Simulation summary

Within DFT-HSE06, CsBiMgBr6 [P312] is found to have a calculated minimum direct energy gap of 4.45 eV, a calculated band gap with SOC of 3.22 eV and a calculated E_g^dir (with SOC) of 3.23 eV.

Within DFT-HSE06, monoclinic Cs2CuAsO4 [P21/m] is found to have a calculated minimum direct energy gap of 3.73 eV and a calculated band gap with SOC of 3.72 eV.

Within r²SCAN+U, layered LiFe(SO4)(OH) is found to have a calculated minimum direct energy gap of 3.56 eV.

Within DFT-HSE06, monoclinic Au2AsP2 [C2/m] is found to have a calculated minimum direct energy gap of 0.51 eV and a calculated band gap with SOC of 0.00 eV.

cubic Ba2GaUO6 [Fm-3m] was studied in DFT-HSE06, where its calculated minimum direct energy gap equals 4.03 eV.

orthorhombic Fr2CrSe2 [Ibam] was studied in DFT-HSE06, where its calculated minimum direct energy gap equals 2.19 eV and its calculated band gap with SOC equals 2.16 eV.

Within DFT-HSE06, monoclinic Ba2Zn(BO3)2 [C2/m] is found to have a calculated minimum direct energy gap of 5.70 eV and a calculated band gap with SOC of 5.69 eV.

Within DFT-HSE06, Li2HgGeF8 [C2/m] is found to have a calculated minimum direct energy gap of 5.74 eV, a calculated band gap with SOC of 4.85 eV and a calculated E_g^dir (with SOC) of 5.56 eV.

monoclinic MgIrCl6 [C2] was studied in DFT-HSE06, where its calculated minimum direct energy gap equals 0.92 eV.

monoclinic TaNbO4 [C2/m] was studied in DFT-HSE06, where its calculated minimum direct energy gap equals 1.15 eV, its calculated band gap with SOC equals 0.84 eV and its calculated E_g^dir (with SOC) equals 1.15 eV.

monoclinic C6H16Cl2GeN8 [C2/c] was studied in DFT-HSE06, where its calculated minimum direct energy gap equals 4.42 eV and its calculated band gap with SOC equals 4.37 eV.

monoclinic ZnScVO4 [C2/m] was studied in r²SCAN+U, where its calculated minimum direct energy gap equals 1.46 eV.

Within DFT-HSE06, AgSiTeO6 [C2/c] is found to have a calculated minimum direct energy gap of 2.18 eV and a calculated band gap with SOC of 2.10 eV.

Within DFT-HSE06, monoclinic La4MgTe7 [Cm] is found to have a calculated minimum direct energy gap of 1.27 eV, a calculated band gap with SOC of 0.68 eV and a calculated E_g^dir (with SOC) of 1.17 eV.

Within DFT-HSE06, monoclinic dicopper chloride trihydroxide [P21/m] is found to have a calculated minimum direct energy gap of 3.79 eV.

NH4CrF4 [P42/mbc] was studied in DFT-HSE06, where its calculated minimum direct energy gap equals 5.13 eV.